First-principles data

DFT (PBEsol) run on ZrTiB4 (P6/mmm), (11-20) surface, 7.7 Å film finished: surface energy per unit area = 4.03 J/m2
hybrid DFT (HSE06) run on intermetallic BaCaZn(1 0 0) surface (P4/nmm), film thickness 9.6 Å (remark: doubtful: it includes the strain energy of another functional's geometry) finished: surface energy per unit area = 0.56 J/m2